Calculated properties

[r2SCAN+rVV10] elemental sulfur (P3₂21): crystallographic density Dx = 2.24 g/cm^3, energy above the convex hull of competing phases = 22 meV per atom, cohesive energy = 3.05 eV per atom [measured: S (Fddd): density = 2.05 g/cm³ (293 K), cohesive energy = 279 kJ/mol (atomisation enthalpy)]
[r²SCAN] Li₃RhH₄ (Cmcm): crystallographic density Dx = 2.90 g/cm^3, energy above the convex hull of competing phases = -15 meV per atom, cohesive energy = 2.91 eV per atom
[r2SCAN+rVV10] V₃O₇(OH) (P2₁/m): crystallographic density Dx = 3.56 g/cm^3, energy above the convex hull of competing phases = 27 meV per atom, cohesive energy = 5.63 eV per atom
[r²SCAN] Ag₂In₂TeS₃ (C2): crystallographic density Dx = 5.22 g/cm^3, energy above the convex hull of competing phases = 20 meV per atom, cohesive energy = 3.21 eV per atom
[r²SCAN] La₃Ac (I4/mmm): crystallographic density Dx = 6.82 g/cm^3, cohesive energy = 3.81 eV per atom, DOS at the Fermi level = 1.94 per eV per atom
[r²SCAN] Zr2B (I4/mcm): crystallographic density Dx = 6.48 g/cm^3, energy above the convex hull of competing phases = 216 meV per atom, cohesive energy = 6.17 eV per atom, DOS at the Fermi level = 0.75 per eV per atom
[r²SCAN] Cs₂RbYBr₆ (Fm3̄m): crystallographic density Dx = 3.53 g/cm^3, energy above the convex hull of competing phases = 37 meV per atom, cohesive energy = 3.53 eV per atom
[r²SCAN] MnFe14Co (R3m): crystallographic density Dx = 7.86 g/cm^3, energy above the convex hull of competing phases = 39 meV per atom, cohesive energy = 4.58 eV per atom, DOS at the Fermi level = 0.69 per eV per atom
[r²SCAN] PuNi3-type PrNi₃: crystallographic density Dx = 8.78 g/cm^3, energy above the convex hull of competing phases = 6 meV per atom, DOS at the Fermi level = 0.75 per eV per atom
[r2SCAN+rVV10] HfTaGe (Pnma): crystallographic density Dx = 13.35 g/cm^3, energy above the convex hull of competing phases = -49 meV per atom, cohesive energy = 7.03 eV per atom, DOS at the Fermi level = 0.44 per eV per atom
[r2SCAN+rVV10] AgZnInTe₃ (Cm): crystallographic density Dx = 5.88 g/cm^3, energy above the convex hull of competing phases = 14 meV per atom, cohesive energy = 2.88 eV per atom
[r²SCAN] AuSn8W7O32 (P1): crystallographic density Dx = 7.41 g/cm^3, energy above the convex hull of competing phases = 168 meV per atom, cohesive energy = 5.51 eV per atom
[r²SCAN] V (Pm-3m), no spin: crystallographic density Dx = 6.32 g/cm^3, cohesive energy = 4.60 eV per atom, DOS at the Fermi level = 1.602 per eV per atom [measured: V (Im-3m): density = 6100 kg/m³, or 6.1 g/cm³ (at STP); V (bcc, Im-3m): cohesive energy = 502 kJ/mol (enthalpy of atomization)]
[r²SCAN] erbium orthotantalate (P2/c): crystallographic density Dx = 9.54 g/cm^3, energy above the convex hull of competing phases = -69 meV per atom
[r²SCAN] lanthanum dimolybdate (P1): crystallographic density Dx = 5.49 g/cm^3, energy above the convex hull of competing phases = 18 meV per atom, cohesive energy = 6.31 eV per atom
[r²SCAN] Gd8Lu7GaO24 (P-1): crystallographic density Dx = 9.08 g/cm^3, energy above the convex hull of competing phases = 57 meV per atom, cohesive energy = 6.97 eV per atom
[r²SCAN] YPd₄ (Imma): crystallographic density Dx = 10.06 g/cm^3, energy above the convex hull of competing phases = 36 meV per atom, cohesive energy = 4.78 eV per atom, DOS at the Fermi level = 0.51 per eV per atom
[r²SCAN] nickel monosilicide (Pmmn): crystallographic density Dx = 6.37 g/cm^3, energy above the convex hull of competing phases = 61 meV per atom, cohesive energy = 5.07 eV per atom, DOS at the Fermi level = 0.25 per eV per atom [measured: NiSi (Pnma): density = 5.927 g/cm³ (X-ray)]
[r²SCAN] Pr₃Co₂Sn₇ (Cmmm): crystallographic density Dx = 7.87 g/cm^3, energy above the convex hull of competing phases = 14 meV per atom, DOS at the Fermi level = 0.60 per eV per atom
[r²SCAN] NaLaNi (Cmcm): crystallographic density Dx = 4.16 g/cm^3, energy above the convex hull of competing phases = 48 meV per atom, cohesive energy = 3.35 eV per atom, DOS at the Fermi level = 0.59 per eV per atom
[r²SCAN] V₅Mn₆Ga (Immm): crystallographic density Dx = 6.77 g/cm^3, energy above the convex hull of competing phases = -3 meV per atom, cohesive energy = 4.05 eV per atom, DOS at the Fermi level = 0.48 per eV per atom
[r²SCAN] manganese(II) hexacyanoosmate(II) (P3̄1m): crystallographic density Dx = 3.56 g/cm^3, energy above the convex hull of competing phases = 130 meV per atom, cohesive energy = 5.97 eV per atom
[r2SCAN+rVV10] kesterite Cu₂HgSnSe₄: crystallographic density Dx = 6.52 g/cm^3, energy above the convex hull of competing phases = 9 meV per atom, cohesive energy = 3.23 eV per atom, DOS at the Fermi level = 0.01 per eV per atom [measured: Cu2HgSnSe4 (tetragonal, I-42m): density = 6.45 g/cm³]
[r2SCAN+D4] HfS3 (P21/m): crystallographic density Dx = 5.52 g/cm^3, energy above the convex hull of competing phases = -32 meV per atom [measured: density = 5.7 g/cm³]